InCoIrLu (space group F-43m) by DFT-PBEsol → lowest optical phonon at the zone centre (negative if imaginary) 146.8 cm⁻¹
Ga8P4As3Sb (space group P3m1) by GFN1-xTB (tight binding) → lowest optical phonon at the zone centre (negative if imaginary) 24.32 cm⁻¹
SiS2 (space group Pna2_1), -0.75% (001) biaxial strain by HISS → lowest optical phonon at the zone centre (negative if imaginary) 96.28 cm⁻¹
InGaAg2O4 (space group P-3m1) by DFT (r2SCAN) → lowest optical phonon at the zone centre (negative if imaginary) 13.30 cm⁻¹, mean lattice thermal conductivity at 300 K 14.06 W/(m K), lattice thermal conductivity across the c axis at 300 K 11.97 W/(m K), lattice thermal conductivity along the c axis at 300 K 18.24 W/(m K), mean lattice thermal conductivity at 300 K with a single isotope of each element 14.16 W/(m K)